Computed values

## H$_2$O* → OH* + H* on Ru(10$\bar{1}$5) with 2.4 nm⁻² of preadsorbed N,N'-dimethylacetamidinate, 1.69 nm² cell, Me-amd: N,N'-dimethylacetamidinate
harmonic transition-state theory on r2SCAN+rVV10//rev-vdW-DF2 results
remark: the same calculation in rev-vdW-DF2 missed its lab check on clean surfaces' barriers; any barrier to entering the layer is left out
decadic logarithm of the reactive sticking coefficient at 300 °C in the absence of blocking by the layer: -1.2

## IrF$_6$* dissociation to IrF$_5$* + F* on Si/Ir(211) with 3.7 Si atoms/nm², 1.09 nm² surface supercell
harmonic transition-state theory on optB88-vdW//rev-vdW-DF2 results
remark: the same calculation in rev-vdW-DF2 missed its lab check on clean surfaces' barriers; may be too fast, as any rise to the separated fragments isn't counted; further bonds break past the saddle
base-10 logarithm of the reactive sticking coefficient at 300 °C: 0.0

## reaction Cu(P(CH3)3)(Cp)* → Cu(cyclo[CCHCHCHCH])(P(CH3)3)* + H* on Al-terminated θ-CuAl2(001) precovered with 2.7 CH3CH(CH2)CH3 per nm², 1.83 nm² surface supercell
harmonic transition-state theory on rev-vdW-DF2 results
remark: this method missed its lab check on clean surfaces' barriers; the barrier may be far too high, as the path may not begin at the reactant's lowest pose; the surface itself rearranges; the search may have missed a lower arrangement of the layer; may be too fast, as any rise to the separated fragments isn't counted
decadic logarithm of the reactive sticking coefficient at 300 °C in the absence of blocking by the layer: 0.0

## the reaction CH3OH* → CH3O* + H* on Mo(110) precovered with 4.5 N(CH3)2 per nm², 1.12 nm² cell
harmonic transition-state theory on optB88-vdW//rev-vdW-DF2 results
remark: the same calculation in rev-vdW-DF2 missed its lab check on clean surfaces' barriers; the layer rearranges into a higher form than its reference, and a lower one may exist; any barrier to entering the layer is left out
decadic logarithm of the reactive sticking coefficient at 300 °C in the absence of blocking by the layer: -1.9

## reaction Co(iPr-dad)2* → Co(CH3CH(CH3)NCHCNCH(CH3)CH3)(iPr-dad)* + H* on Si-terminated CoSi2(111) precovered with 5.4 Cl per nm², 1.49 nm² cell, iPr-dad: 1,4-diisopropyl-1,4-diazabutadiene
harmonic transition-state theory on optB88-vdW//rev-vdW-DF2 results
remark: the same calculation in rev-vdW-DF2 missed its lab check on clean surfaces' barriers; the barrier may be too high, as the path starts above the reactants' lowest state; any barrier to entering the layer is left out; may be too fast, as any rise to the separated fragments isn't counted
decadic logarithm of the reactive sticking coefficient at 300 °C in the absence of blocking by the layer: 0.0

## the reaction Co(CO)3(NO)* → Co(CO)2(NO)* + CO* on Co/Si-terminated CoSi(100) precovered with 20.5 Co per nm², 1.17 nm² cell
harmonic transition-state theory on RPBE//rev-vdW-DF2 results
remark: may be too fast, as any rise to the separated fragments isn't counted
base-10 logarithm of the reactive sticking coefficient at 300 °C: 0.0

## the reaction PtF6* → PtF5* + F* on Si-terminated PtSi(011) (axes b < a < c) precovered with 5.7 Cl per nm², 1.58 nm² cell
harmonic transition-state theory on r2SCAN+rVV10//rev-vdW-DF2 results
remark: the same calculation in rev-vdW-DF2 missed its lab check on clean surfaces' barriers; the surface itself rearranges; the layer rearranges into a higher form than its reference, and a lower one may exist; any barrier to entering the layer is left out; no saddle, as the path falls straight to the products; may be too fast, as any rise to the separated fragments isn't counted; further bonds break past the saddle
decadic logarithm of the reactive sticking coefficient at 300 °C in the absence of blocking by the layer: 0.0

## reaction Ni(CH2CHCH2)(Cp)* → Ni(CH2CHCH)(Cp)* + H* on Ni-terminated δ-Ni2Si(100) (axes b < a < c) precovered with 3.8 Cl per nm², 1.05 nm² surface supercell
harmonic transition-state theory on r2SCAN+rVV10//rev-vdW-DF2 results
remark: the same calculation in rev-vdW-DF2 missed its lab check on clean surfaces' barriers; the barrier may be too high, as the path starts above the reactants' lowest state; the layer rearranges into a higher form than its reference, and a lower one may exist; may be too fast, as any rise to the separated fragments isn't counted
decadic logarithm of the reactive sticking coefficient at 300 °C in the absence of blocking by the layer: 0.0

## reaction Mo(C6H6)2* → Mo(cyclo[CCHCHCHCHCH])(C6H6)* + H* on Si-terminated tetragonal MoSi2(112) precovered with 4.8 I per nm², 1.65 nm² surface supercell
harmonic transition-state theory on optB88-vdW//rev-vdW-DF2 results
remark: the same calculation in rev-vdW-DF2 missed its lab check on clean surfaces' barriers; the surface itself rearranges; the layer rearranges into a higher form than its reference, and a lower one may exist; any barrier to entering the layer is left out; only an estimate, as no saddle converged; may be too fast, as any rise to the separated fragments isn't counted
decadic logarithm of the reactive sticking coefficient at 300 °C in the absence of blocking by the layer: -4.5

## Al(C$_2$H$_5$)$_3$* → Al(C$_2$H$_5$)$_2$* + C$_2$H$_5$* on Cl-precovered (6.9 nm⁻²) Al/Sc-terminated Al$_3$Sc(111), 1.16 nm² surface supercell
harmonic transition-state theory on optB88-vdW//rev-vdW-DF2 results
remark: the same calculation in rev-vdW-DF2 missed its lab check on clean surfaces' barriers; the layer rearranges into a higher form than its reference, and a lower one may exist; any barrier to entering the layer is left out; may be too fast, as any rise to the separated fragments isn't counted
decadic logarithm of the reactive sticking coefficient at 300 °C in the absence of blocking by the layer: -3.8

## RhCl(CO)$_2$* dissociation to Rh(CO)$_2$* + Cl* on Zn/Rh(111) with 15.9 Zn atoms/nm², 1.01 nm² surface supercell
harmonic transition-state theory on RPBE//rev-vdW-DF2 results
remark: may be too fast, as any rise to the separated fragments isn't counted
base-10 logarithm of the reactive sticking coefficient at 300 °C: 0.0

## SiCl$_3$–Cl bond-breaking step SiCl$_4$* → SiCl$_3$* + Cl* on Si-terminated t-WSi$_2$(112) with 4.8 CH$_3$ nm⁻² preadsorbed, 1.24 nm² surface supercell
harmonic transition-state theory on RPBE//rev-vdW-DF2 results
remark: only an estimate, as no saddle converged; may be too fast, as any rise to the separated fragments isn't counted
decadic logarithm of the reactive sticking coefficient at 300 °C in the absence of blocking by the layer: -24.5

## the reaction Ru(CO)4* → Ru(CO)3* + CO* on Al-terminated RuAl(100) precovered with 1.9 CH3CH(CH2)CH3 per nm², 1.07 nm² cell
harmonic transition-state theory on optB88-vdW//rev-vdW-DF2 results
remark: the same calculation in rev-vdW-DF2 missed its lab check on clean surfaces' barriers; may be too fast, as any rise to the separated fragments isn't counted
decadic logarithm of the reactive sticking coefficient at 300 °C in the absence of blocking by the layer: 0.0

## the reaction Si3H8* → SiH3SiHSiH3* + H* on Si-terminated NiSi2(111) precovered with 5.2 CH2CHCH2 per nm², 1.15 nm² cell
harmonic transition-state theory on rev-vdW-DF2 results
remark: this method missed its lab check on clean surfaces' barriers; the layer has a lower arrangement that the search missed; the surface itself rearranges; the layer rearranges into a lower form than its reference; the search may have missed a lower arrangement of the layer; the barrier may be too low, as DFT didn't follow the whole path
decadic logarithm of the reactive sticking coefficient at 300 °C in the absence of blocking by the layer: -13.2

## the reaction SiCl4* → SiCl3* + Cl* on Si-terminated MnP-type RhSi(011) (axes b < a < c) precovered with 3.8 CH2CHCH2 per nm², 1.58 nm² cell
harmonic transition-state theory on RPBE//rev-vdW-DF2 results
remark: counts from the reactant's rearranged layer; the top may be too high, as its layer is in a higher form than the reactant's; the barrier may be too low, as DFT didn't follow the whole path; may be too fast, as any rise to the separated fragments isn't counted
decadic logarithm of the reactive sticking coefficient at 300 °C in the absence of blocking by the layer: -29.1

## reaction AlH3(N(CH3)3)* → AlH2(N(CH3)3)* + H* on Al/Ir-terminated IrAl(110) precovered with 15.6 Ir per nm², 1.02 nm² surface supercell
harmonic transition-state theory on rev-vdW-DF2 results
remark: this method missed its lab check on clean surfaces' barriers; may be too fast, as any rise to the separated fragments isn't counted
base-10 logarithm of the reactive sticking coefficient at 300 °C: 0.0